Simulation summary

Within RPBE//r²SCAN+rVV10, the reaction Cl(g) → Cl(surface) on restructured bare (0001) surface of β-Si$_{3}$N$_{4}$ following adsorption of 2.7 chlorine atoms per square nanometer (surface unit cell of 1.50 nm²) (remark: not checked against measurements; a rebuilt layer, which a real surface needn't reach; its edge-sharing tetrahedra may be unusually reactive) is found to have a ΔE$_{r}$ averaged over coverage from 0 to this value of -2.99 eV. The reaction F(g) → F(surface) on initially bare 4H-SiC(11-20), after adsorbing 3.7 F per nm² (1.07 nm² cell) was studied in rev-vdW-DF2//r²SCAN+rVV10 (remark: r2SCAN+rVV10 missed its lab check on metals), where its ΔE$_{r}$ averaged over coverage from 0 to this value equals -5.57 eV. The reaction 1/2 O2(g) → O(surface) on O adsorbed at 14.4 per nm² on Cl-terminated Ge(111) (one Cl on each top Ge) (surface unit cell of 1.25 nm²) was studied in r²SCAN+rVV10 (remark: this method missed its lab check on metals; a rebuilt layer, which a real surface needn't reach), where its ΔE$_{r}$ averaged over coverage from 0 to this value equals -2.43 eV and its average ΔE of reaction over the coverage range from 7.2 per nm² to the present coverage equals -2.59 eV. Within rev-vdW-DF2//r²SCAN+rVV10, the reaction I(g) → I(surface) on initially bare Rh(111), after adsorbing 5.4 I per nm² (0.75 nm² cell) (remark: r2SCAN+rVV10 missed its lab check; r2SCAN+rVV10's magnetism here may be an artefact) is found to have a ΔE$_{r}$ averaged over coverage from 0 to this value of -3.28 eV. Within rev-vdW-DF2//r²SCAN+rVV10, the reaction HI(g) → I(surface) + 1/2 H2(g) on initially unpassivated InP(110) with iodine adsorbed to an areal density of 12.2 atoms/nm² (surface unit cell of 1.47 nm²) (remark: r2SCAN+rVV10 missed its lab check on metals; a lower structure may exist; a rebuilt layer, which a real surface needn't reach) is found to have a ΔE$_{r}$ averaged over coverage from 0 to this value of -0.91 eV. Within r²SCAN+rVV10, the reaction F(g) → F(surface) on reconstructed C54 TiSi$_{2}$(001) slab with 23.0 F per nm² adsorbed (surface unit cell of 1.57 nm²) (remark: not checked against measurements; a rebuilt layer, which a real surface needn't reach; r2SCAN+rVV10's magnetism here may be an artefact) is found to have a ΔE$_{r}$ averaged over coverage from 0 to this value of -5.18 eV. The reaction HCl(g) → HCl(surface, split or whole) on rearranged configuration of clean monoclinic ZrO$_{2}$(001) after HCl adsorption at 0.9 molecules/nm² (surface unit cell of 1.07 nm²) was studied in HSE06//r²SCAN+rVV10 (remark: not checked against measurements), where its ΔE$_{r}$ averaged over coverage from 0 to this value equals -2.41 eV. Within r²SCAN+rVV10, the reaction HF(g) → HF(surface, split or whole) on GaN(0001) with three F for every four top Ga atoms, after adsorption of 7.6 HF per nm² (surface unit cell of 1.05 nm²) (remark: not checked against measurements; a rebuilt layer, which a real surface needn't reach; the polar slab has an unscreened field) is found to have a ΔE$_{r}$ averaged over coverage from 0 to this value of -1.42 eV and an average ΔE of reaction over the coverage range from 5.7 per nm² to the present coverage of -1.11 eV.